## CC(O)CC(CF3)O(ads) → CC(O)CC(CF2)O(ads) + F(ads) on Al-terminated θ-phase CuAl2(001)
rev-vdW-DF2 results
remark: the surface itself rearranges
stretched C-F bond length in the TS geometry (bond breaking): 1.58 Å
magnitude of the TS imaginary frequency with the slab atoms held fixed: 198 cm⁻¹
net Bader charge of the adsorbate at the transition state: -4.09 e
ZPE(TS) − ZPE(reactant state): -0.04 eV

## SrO/BaO superlattice (rock salt, (001) orientation), 2 and 2 cation planes in turn, stress-free, space group P4/nmm, pseudocubic axes a ≤ b, single domain at 0 K and fixed strain
PBEsol results
remark: not checked against measurements
mean static relative permittivity: 37.9
out-of-plane static dielectric constant: 35.8
static dielectric constant ε0 in the a direction: 39.0
static permittivity in the b direction: 39.0
static permittivity εc: 35.8

## amorphous InGaO_x (In/Ga = 1/1), O atom (bonded to 3 In; 3.26 Å from the defect) at interstitial H (charge -1; as a hydroxyl; nearest metals In at 2.7 Å, In at 2.7 Å, Ga at 2.9 Å, In at 3.0 Å and In at 3.0 Å)
r²SCAN results
remark: such values missed their lab check; a learned potential made the glass; metals trap two of the electrons, and in HSE06 such forms are almost never as stable as charge +1
C_Q (e²qQ/h) of ¹⁷O: 4.72 MHz
quadrupolar asymmetry: 0.53

## the reaction 3 Al(CH3CH(CH2)CH3)3(g) + TaCp(CO)4(g) → Al3Ta(s) + CpH(g) + 4 CH3CH(CH3)CH3(g) + 5 CH3C(CH2)CH3(g) + 4 CO(g)
optB88-vdW//rev-vdW-DF2 results
remark: this method missed its lab check, putting depositions too far uphill
electronic reaction energy ΔEr: 3.92 eV
reaction free energy ΔG(T = 200 °C, pi = 1 bar for each gas): -3.64 eV
reaction free energy ΔG(T = 300 °C, pi = 1 bar for each gas): -5.11 eV
reaction free energy ΔG(T = 400 °C, pi = 1 bar for each gas): -6.55 eV

## bare Mo(110) surface, reaction MoOCl4 → MoOCl3* + Cl* at a full inhibitor layer of acetic acid (bound by AcOH → C2H3O* + O* + ½ H2; 3.9 per nm²), less one molecule per cell,, 1.54 nm² periodic slab, gas held at 10 Pa
transition-state theory on r2SCAN+rVV10 results
remark: not checked against measurements; from a constrained structure, not a true saddle; the product can fall back, so it assumes a further step that takes 1 s; with estimated vibrations
log₁₀ of the net reaction rate per surface site (s⁻¹) at 250 °C, side reactions ignored: 4.1
log₁₀ of the net reaction rate per surface site (s⁻¹) at 400 °C, side reactions ignored: 3.8
log₁₀ of the net reaction rate per surface site (s⁻¹) at 550 °C, side reactions ignored: 3.2

## β-Ga2O3, gallium vacancy, charge -1, spin 1, on the Ga site with 4 O at a mean 1.84 Å, about C2h symmetry, nucleus: Ga with 4 O at 1.82 to 1.86 Å, 4.28 Å from the atom with the most spin, mean of 2 alike
r2SCAN on HSE06 geometries results
remark: the isotropic part lacks core polarization; in a test radical the isotropic part was over 25% off the all-electron value
⁶⁹Ga isotropic hyperfine coupling: -2.96 MHz
b(⁶⁹Ga) (axial hf term, A∥ = a + 2b): 0.21 MHz

## C2H5* + O* -> CH3CH* + OH* on Ru (10-15)
rev-vdW-DF2 results
remark: this method missed its lab check
barrier height from the separately adsorbed reactants: 1.55 eV

## HfO2 in the tetragonal P42/nmc structure with Al replacing 6.25% of the cations, charge-balanced by vacancies on 1.56% of the O sites, in-plane cell vectors of the polar phase's (001) plane scaled by +2% biaxial strain, own orientation of lowest energy, one special quasi-random Hf30Al2O63 cell
r²SCAN results
remark: not checked against measurements; the tetragonal cell is distorted, and is tetragonal only on average
orientationally averaged ε∞: 4.55

## monoclinic (P21/c) ZrO2 with Sc on 9.38% of the cation sites and V on 9.38% of the cation sites, stress-free, one quasi-random Zr26Sc3V3O64 cell
r2SCAN+rVV10 results
remark: not checked against measurements
B_VRH: 187 GPa
GH: 79 GPa

## amorphous SiO2 with 4.1 OH per nm², reaction O-[C3H9Si]* + InCp → O-In* + [C3H9Si]C5H5 (InCp = (cyclopentadienyl)indium) at a full inhibitor layer of (dimethylamino)trimethylsilane (bound by SiMe3(NMe2) + H* → SiC3H9* + C2H7N; 2.8 per nm²), 1.45 nm² cell, gas at 10 Pa
transition-state theory on rev-vdW-DF2//r2SCAN+rVV10 results
remark: not checked against measurements; one patch of a glass that a learned potential made; the slab has a lower form; with estimated vibrations
log10 of the rate constant from the adsorbed state in s⁻¹ at 250 °C: -9.9

## second transition state in the aqueous cleavage of the Si-Si bond of SiH-Si across the dimer of a nine-atom cage cut from Si(100) and capped with H (a cluster model of silicon) by water, 3 further explicit waters, in pure water, direct path with no adduct; at this point: 2 H transfers
ωB97M-V/SMD//B3LYP-D4 results
IAO-derived charge of the silicon center: 0.69 e
IAO charge on the leaving Si: -0.21 e

## gas-phase dissociative ionization e⁻ + SiF3(NHMe) → SiF3⁺ + NHMe + 2 e⁻
CCSD(T)//ωB97X-D3(BJ) results
remark: not checked against measurements
0 K thermochemical limit for the reaction: 13.93 eV

## cubic diamond (C), diffusion of interstitial argon, path: the lowest for long-range travel, charge 0
PBEsol results
remark: the same calculation in r2SCAN missed its lab check
volume of migration, defined as +∂Em/∂p: 1.0 Å³
rate of change of the diffusion barrier with equibiaxial tensile strain in the (001) plane, lowest value over orientations: -129 meV/%
maximum ∂Em/∂ε_biax over orientations, (001) plane, tensile strain positive: 105 meV/%
lower limit over orientations of the slope of hopping barrier versus tensile strain, uniaxial loading along [110]: -284 meV/%
max. dE_m/dε over orientations (uniaxial stress ∥ [110], tensile ε > 0): 343 meV/%

## monoclinic HfO2 (space group P2_1/c), interstitial iron atom, charge +2, spin 2, about Ci symmetry, nucleus: Hf with 7 O at 2.04 to 2.24 Å and 1 Fe at 2.54 Å, 2.54 Å from the atom with the most spin, mean of 2 alike
DD-PBE0 on HSE06 geometries results
remark: hardly checked against measurements for such a metal; the isotropic part lacks core polarization
isotropic hyperfine coupling constant of ¹⁷⁷Hf: -4.02 MHz
b(¹⁷⁷Hf) in A∥ = a + 2b: -0.24 MHz

## gaseous SbMe2(iPr), name: isopropyldimethylantimony
B2GP-PLYP-D3(BJ)//ωB97X-D3(BJ) results
remark: not checked against measurements
ionization energy without geometry relaxation: 8.12 eV
AIE: 7.63 eV

## polar orthorhombic (Pca21) Hf0.5Zr0.5O2 with Sc on 6.25% of the cation sites and compensating vacancies on 1.56% of the O sites, (001) thin film, -3% epitaxial strain, one Hf15Zr15Sc2O63 SQS supercell, lowest unconstrained path found for ferroelectric switching of 32 f.u.
r2SCAN+rVV10 results
volume per cation site at the transition state: 32.24 Å³
calculated Eg (at the transition state): 3.77 eV